DFT results

Formula & Symmetry & System & Method & Remark & Estimated relative weight of Ir states in the Fermi-level PDOS [%] & Estimated relative weight of Al states in the Fermi-level PDOS [%] \\
\hline
IrAl & Pm$\bar{3}$m & site-exchange disorder, long-range order parameter 0.75, where 1 is ordered and 0 random & r²SCAN on PBEsol geometries & a cell changed shape, which a film might not allow & 97 & 3 \\